Calculated properties

Calculations on a neutral Fe-on-Pd antisite in VFePtPd in I-4m2 (32-atom cell, from the pure elements) with SevenNet-0 (machine-learned potential) yield a formation energy of 0.2 eV.
With r²SCAN, we obtain for an Au atom occupying a Ni lattice site in NiPtY2C in P4/mmm (1 in every 6 substituted) an electronic DOS in a window of about ±0.4 eV centered on the Fermi energy of 0.467 states/eV per atom.